Compound	Space group	Functional	Remark	V/N [Å^3/atom]
CuAs3O8	C2/m	HSE	doubtful: it relaxed to a cell whose proportions differ from the given one's by over 8%	14